First-principles data

When a Zn atom (bonded to 4 O; 2.81 Å from the defect) at an O vacancy holding one H (charge +1; as H on metal; the missing O was bonded to 2 In and 2 Zn; nearest metals In at 1.9 Å, In at 2.4 Å, Zn at 2.8 Å, Zn at 2.8 Å and Zn at 3.0 Å) in amorphous InGaZnO4 (cooled at 270 K/ps) is calculated with r2SCAN meta-GGA (remark: such values missed their lab check; a learned potential made the glass), the ⁶⁷Zn quadrupolar coupling constant C_Q is 18.9 MHz and the electric-field-gradient (EFG) asymmetry η is 0.44.